First-principles data

Q: What does r2SCAN+U give for Cu2Ni3O8Te2 [#166]?
A: The net moment is 0.00 μB/atom.

Q: What does HSE06 give for BeBaSi2S6 [#140]?
A: The calculated band gap is 4.22 eV.

Q: What does r2SCAN give for a (001) slab of Ru2SrAs2 [#139]?
A: The work function is 1.56 eV.

Task: estimate the PBE0 result for aluminum antimonate [#14].
Answer: net moment 0.00 μB/atom

Q: What does r2SCAN+rVV10 give for MgBa2O3 [#71]?
A: The energy of formation is -2.72 eV/atom.

Q: What does r2SCAN give for Ru2Si [#189]?
A: The bulk modulus is 266 GPa.

Q: What does r2SCAN+rVV10 give for a (101) slab of BiSr4LiTe3 [#59]?
A: The surface energy is 0.57 J/m2.

Task: estimate the r2SCAN result for a (0001) slab of dihafnium nitride [#166].
Answer: work function 4.72 eV

Task: estimate the r2SCAN result for MgAs2O4 [#135].
Answer: volume 14.0 Å³/atom

Q: What does PBEsol give for a (20-21) slab of Os3Zr3BP2 [#189]?
A: The surface energy is 2.27 J/m2.

Q: What does r2SCAN give for a (0001) slab of TlSc2B3 [#187]?
A: The work function is 4.44 eV.

Task: estimate the r2SCAN result for a (001) slab of Sr5O9As2 [#1].
Answer: surface energy 0.73 J/m2

Q: What does r2SCAN+rVV10 give for Nb6Mg3O11 [#164]?
A: The bulk modulus is 201 GPa.

Task: estimate the r2SCAN result for a (10-17) slab of LiSbTe2 [#166].
Answer: surface energy 0.24 J/m2

Task: estimate the HSE06 result for GaAsO3 [C2/c].
Answer: calculated least direct gap 5.29 eV

Task: estimate the r2SCAN+rVV10 result for BeCdS2 [#92].
Answer: density 3.93 g/cm³, energy above competing phases 80 meV/atom and cohesive energy 3.77 eV/atom

Q: What does r2SCAN give for a (100) slab of RhAcGe3 [#223]?
A: The surface energy is 0.73 J/m2.

Q: What does r2SCAN give for Bi3Pd [#166]?
A: The volume is 29.9 Å³/atom.

Task: estimate the HSE06 result for GaYO3 [#62].
Answer: calculated least direct gap 4.86 eV

Task: estimate the HSEsol result for olivine-type CaYGaO4 [Pnma].
Answer: energy of formation -3.03 eV/atom

Q: What does r2SCAN give for AlGaRe2 [#99]?
A: The energy of formation is -0.22 eV/atom.

Q: What does r2SCAN give for AgErSe2 [#19]?
A: The shear modulus is 25 GPa and the Young's modulus is 66 GPa.

Task: estimate the r2SCAN+rVV10 result for AgNaF2 [#166].
Answer: bulk modulus 66 GPa

Task: estimate the r2SCAN, without spin-orbit coupling, over all directions result for Ge11Si5O32 [#65].
Answer: mean electron mass 0.35 m_e

Q: What does r2SCAN+rVV10 give for BiTa5Hf2Cs [#129]?
A: The shear modulus is 25 GPa and the Young's modulus is 64 GPa.

Q: What does r2SCAN give for Ba13Ra3O16 [#229]?
A: The binding energy of a hydrogen-like donor is 1.6 meV, the orbital radius of a hydrogen-like donor is 50.0 Å and the static permittivity that screens a point charge is 96.6.

Task: estimate the r2SCAN+rVV10 result for a (311) slab of IrEu3C4 [#12].
Answer: surface energy 1.06 J/m2

Q: What does r2SCAN+rVV10 give for Mo8Be2Li5Si12B2N32 [#12]?
A: The net moment is 0.00 μB/atom.

Task: estimate the r2SCAN result for a (100) slab of orthorhombic magnesium silicon nitride [#33] (remark: on (100), C next to Mg, H to Mg and N).
Answer: barrier to splitting gaseous CH4 in r2SCAN 0.29 eV, barrier to splitting adsorbed CH4 in r2SCAN 0.51 eV and transition-state energy for splitting CH4 in r2SCAN 0.29 eV

Q: What does r2SCAN give for Co10Te3 [#194]?
A: The largest atomic moment is 2.09 μB, the magnetisation is 1.15 T, the size of the spin polarisation at Fermi level is 49 % and the lead of parallel spins over the best other order is 29 meV per magnetic atom.

Task: estimate the r2SCAN result for a (01-12) slab of CoMn3Si4 [#146].
Answer: surface energy 1.78 J/m2

Q: What does HSE06 give for CaK4I6 [#167]?
A: The calculated least direct gap is 4.89 eV.